DFT results

formula; space group; system; functional; volume per atom [A^3/atom]
Mn3IrCu2Al6; P2/m; at 4.5 GPa; PET-OMat-S (machine-learned potential); 12.9
Mg2Cd2Se3Te; P3m1; +3.6% biaxial strain in the (0001) plane; SevenNet-0+D3(BJ) (machine-learned potential); 30.0